Task: estimate the PBEsol result for Sn$_3$GeSi$_2$N$_8$ in Pm, monoclinic ((100)-plane biaxial strain: +0.75%).
Answer: cell volume per atom 14 Å³/atom

Task: estimate the PBEsol+D3(BJ) result for In$_7$P$_4$As$_3$ in Cm, monoclinic ((001)-plane biaxial strain: +1.2%).
Answer: cell volume per atom 27 Å³/atom